First-principles data

Compound	System	Method	r(W–Cl) of the scissile bond [angstrom]	W-Cl Mayer bond order (bond broken by the reaction)	r(Al–C) of the scissile bond [angstrom]	Al-C Mayer bond order (bond broken by the reaction)	d(W–C) for the bond formed by the reaction [angstrom]	Bond order (Mayer) of the W–C bond formed on going from reactants to products
post-reactive complex for WCl₅ + Al(C₂H₅)₃ → W(C₂H₅)Cl₄ + Al(C₂H₅)₂Cl (ligand exchange, gas phase)	spin-1/2 state	ωB97X-D3(BJ)	2.55	0.52	3.52	0.00	2.11	1.12